Computed values

oxidation of the Si-Si bond in the silicon cluster model SiH2(OH)-SiH3 by aqueous H2O2/NH3, multi-step oxidation pathway, 3 extra explicit waters, 1 mol L⁻¹ pre-associated etchant / PBE0-D3(BJ)/SMD//B3LYP-D4 (remark: this method missed its lab check) / Δ‡G at 25 °C (greatest increase from the reactants or any preceding local minimum) 44.8 kJ mol⁻¹ / decadic logarithm of the Eyring–Polanyi rate per bond in s⁻¹ at 25 °C with the pre-formed etchant complex at 1 mol dm⁻³ 4.9
the aqueous cleavage of the Si-Si bond of SiH2(SiH3)-SiH3 (a cluster model of silicon) by water, no further explicit waters, etchant at 1 mol/L, direct path with no adduct / DLPNO-CCSD(T)/CBS//B3LYP-D4 plus ωB97M-V/SMD solvation (remark: this method missed its lab check) / Δ‡G at 25 °C (greatest increase from the reactants or any preceding local minimum) 189.3 kJ mol⁻¹ / common logarithm of the transition-state theory (TST) rate per bond per second in pure water at 25 °C -20.4
the aqueous cleavage of the Si-N bond of SiF3-NHSiF3 (a cluster model of silicon nitride) by HF with H3O⁺, 3 further explicit waters, etchant at 1 mol/L, its parts already together, associative path / ωB97M-V/C-PCM//B3LYP-D4 (remark: this method missed its lab check; rough, as its top isn't a saddle; ωB97M-V's Si-N barriers are far below those from measured etch rates) / Δ‡G at 25 °C (greatest increase from the reactants or any preceding local minimum) 51.6 kJ mol⁻¹ / decadic logarithm of the Eyring–Polanyi rate per bond in s⁻¹ at 25 °C with the pre-formed etchant complex at 1 mol dm⁻³ 3.8
GeH3-SiH3 + NH4⁺/F⁻ (aqueous Ge–Si cleavage, SiGe cluster model), direct mechanism with no adduct intermediate, 3 additional explicit waters, preformed etchant complex at 1 mol/L / PBE0-D3(BJ)/SMD//B3LYP-D4 (remark: this method missed its lab check; rough, as its top isn't a saddle; ωB97M-V's barriers for Ge and SiGe are far above those from measured etch rates) / Δ‡G at 25 °C (greatest increase from the reactants or any preceding local minimum) 167.7 kJ mol⁻¹ / decadic logarithm of the Eyring–Polanyi rate per bond in s⁻¹ at 25 °C with the pre-formed etchant complex at 1 mol dm⁻³ -16.6
aqueous-phase reaction of H2O2 with the aluminum silicate model cluster Al(OH)2(H2O)–OSi(OH)3 that breaks the Al–O bond but preserves the O–O bond, extra explicit waters: 3, etchant: 1 M, path: new group binds to the metal first / DLPNO-CCSD(T)/CBS//B3LYP-D4 plus ωB97M-V/SMD solvation (remark: this method missed its lab check; the metal has fewer neighbors than in many solids, so may react far more easily than its film; the metal may hold too few waters; ωB97M-V's barriers on metals are below measured ones; forms with a further bridge, which can be much lower, were left out) / Δ‡G at 25 °C (greatest increase from the reactants or any preceding local minimum) 50.1 kJ mol⁻¹ / per-bond log10 TST rate (rate in s⁻¹) for 1 M etchant at T = 25 °C 4.0
aqueous oxidation of the Si-B bond of SiH2(OH)-BH3⁻ (a cluster model of boron-doped silicon) by peracetic acid with HF, 3 additional explicit water molecules, 1 M preassociated etchant, single-step oxidation / LC-ωPBE-D3(BJ)/SMD//B3LYP-D4 (remark: this method missed its lab check; another of the molecules may react from a side branch more easily) / Δ‡G at 25 °C (greatest increase from the reactants or any preceding local minimum) 120.2 kJ mol⁻¹ / decadic logarithm of the Eyring–Polanyi rate per bond in s⁻¹ at 25 °C with the pre-formed etchant complex at 1 mol dm⁻³ -8.3
the aqueous cleavage of the Si-Si bond of SiHF-Si on an edge of a ten-atom cage cut from silicon and capped with H, as on a (100) face (a cluster model of silicon) by water (helped by NH3), 3 further explicit waters, etchant at 1 mol/L, associative path / PBE0-D3(BJ)/SMD//B3LYP-D4 (remark: this method missed its lab check) / Δ‡G at 25 °C (greatest increase from the reactants or any preceding local minimum) 32.2 kJ mol⁻¹ / per-bond log10 TST rate (rate in s⁻¹) for 1 M etchant at T = 25 °C 7.2
the aqueous cleavage of the Si-N bond of Si(OH)3-NHSi(OH)3 (a cluster model of silicon nitride) by H2F3⁻, 3 further explicit waters, etchant at 1 mol/L, associative path / PBE0-D3(BJ)/SMD//B3LYP-D4 (remark: this method missed its lab check; ωB97M-V's Si-N barriers are far below those from measured etch rates) / Δ‡G at 25 °C (greatest increase from the reactants or any preceding local minimum) 40.2 kJ mol⁻¹ / per-bond log10 TST rate (rate in s⁻¹) for 1 M etchant at T = 25 °C 5.7
aqueous oxidation of the Si-P bond of SiH2(OH)-PH2 (a cluster model of phosphorus-doped silicon) by H2O2 with F⁻, alternative pathway (not the lowest found), stepwise oxidation, +3 explicit H2O, 1 M etchant preassociated / ωB97M-V/SMD//B3LYP-D4 (remark: this method missed its lab check) / Δ‡G at 25 °C (greatest increase from the reactants or any preceding local minimum) 83.0 kJ mol⁻¹
Si–C bond cleavage in the SiC or SiCO cluster model SiF3-CH2CH2SiH3 by OH⁻ in aqueous solution, plus 3 explicit H2O, etchant conc. 1 M, proceeding associatively / ωB97M-V/C-PCM//B3LYP-D4 (remark: this method missed its lab check) / Δ‡G at 25 °C (greatest increase from the reactants or any preceding local minimum) 139.5 kJ mol⁻¹ / per-bond log10 TST rate (rate in s⁻¹) for 1 M etchant at T = 25 °C -11.6
Si-O bond-breaking step in the wet etch of Si(OSiH3)2(CH3)-OSiH3 (cluster model of an organosilicate low-k dielectric) by aqueous HF2⁻ with NH4⁺, reactants plus 3 explicit H2O, preformed etchant complex conc. 1 M, associative mechanism, alt. to lowest path found / ωB97M-V/SMD//B3LYP-D4 (remark: this method missed its lab check) / Δ‡G at 25 °C (greatest increase from the reactants or any preceding local minimum) 65.8 kJ mol⁻¹
the aqueous cleavage of the Si-Si bond of SiH(SiH3)2-SiH3 (a cluster model of silicon) by HF2⁻, no further explicit waters, etchant at 1 mol/L, direct path with no adduct / ωB97M-V/SMD//B3LYP-D4 (remark: this method missed its lab check; B3LYP-D4 and ωB97M-V disagree, so the saddle may be misplaced; a lower path may exist; with so few waters the barrier may be far off) / Δ‡G at 25 °C (greatest increase from the reactants or any preceding local minimum) 83.5 kJ mol⁻¹ / per-bond log10 TST rate (rate in s⁻¹) for 1 M etchant at T = 25 °C -1.8 / log10 k_Eyring (second order, per bond, k in L mol⁻¹ s⁻¹, dilute limit, 25 °C) -1.8